DFT results

RPBE gives Cl at the 70° (10 -6 -4 1)/(8 -6 -2 -9) asymmetric GB in hcp Ru (lowest arrangement found, 3.97 solute atoms per nm²) (remark: not checked against measurements; the solute changed the boundary's structure) a segregation energy from its most stable site in bulk Ru, mean per solute atom (negative if bound) of -3.46 eV.